DFT results

Rh3P3ICl5 in P31m / MACE-MPA-0+D3(BJ) (machine-learned potential) / average volume per atom: 21.7 Å³ per atom
Cd7SeTe6 in R3m / r2SCAN meta-GGA (remark: without LO-TO splitting) / maximum zone-center phonon frequency (no LO-TO splitting): 184 cm-1
B4TaV in P6/mmm / DFT-LDA / average volume per atom: 8.2 Å³ per atom
ScInGa2N4 in R-3m, +2.4% biaxial strain in the (0001) plane / DFT (PBEsol) / unit-cell edge length a: 3.196 Å / c: 29.89 Å / mass density: 6.695 g cm⁻³ / average distance from each atom to its closest neighbor: 2.204 Å / smallest first-neighbour distance of scandium: 2.228 Å / longest center-to-vertex distance in the Sc coordination polyhedron: 2.228 Å
Au3CuNb4V2 in Amm2 / r2SCAN meta-GGA / average distance between Cu and its 14 nearest neighbours: 2.956 Å
Zn2SiGeSe6 in R3, +1.5% uniaxial strain along [0001], other dimensions held / r2SCAN+rVV10 / calculated direct gap E_g,dir: 0.686 eV
AuNTi3 in Pm-3m, (001) biaxial strain, ε = +1% / HSE06 hybrid DFT / minimum optical phonon frequency ω_min at the Γ point (imaginary modes negative): 133.5 cm-1
F4HLi5 in R-3m / r2SCAN meta-GGA / average volume per atom: 8.0 Å³ per atom
CLu8Si5 in I-4 / r2SCAN+D3(BJ) / formation energy: -0.69 eV per atom
Al2SeTe4 in I4/m / PET-OMAD-S (machine-learned potential) / formation energy: -0.26 eV per atom
RuRh2 in I4/mmm / DFT-LDA / density of electronic states g(E) within roughly 0.2 eV on either side of the Fermi level: 1.008 states/eV per atom / average band velocity magnitude at E_F: 5.221 10⁵ m/s
Cs3KH4 in Cmmm / HSEsol / average volume per atom: 28.7 Å³ per atom